Simulation summary

Compound & Symmetry & Case & Theory & d$_{NN}$(Au–As) at q = +1 [Å] \\
\hline
zinc-blende InAs & F-43m & interstitial Au & DD-RSH-CAM & 2.61 \\